Computed values

## (110)-oriented silicon with hydrogen surface termination outside the reaction site, band of the umbrella of SiH3 bonded to Si (one mode per cell) at the reacting site after the step SiH4(g) → SiH3* + H* (at two bonded surface atoms (bare Si and bare Si)), 1.3 nm² cell
PBEsol results
remark: not checked against measurements; the product may have lower forms; rough, from few k-points
integrated IR absorption intensity per cell, summed over both in-plane polarisations: 150 km/mol

## a-SiO$_2$ surface at a coverage of 4.1 OH/nm², band of the O-H stretch of hydrogen-bonded OH bonded to Si (the higher in wavenumber of 2 such; one mode per cell) at the reacting site before the step O-H* + SiMe3(NMe2) → O-SiMe2(NMe2)* + CH4, 1.5 nm² cell
PBEsol results
remark: not checked against measurements; one small patch, and a learned potential made the glass
infrared intensity I$_⊥$ (per cell, field perpendicular to the surface plane): 12 km/mol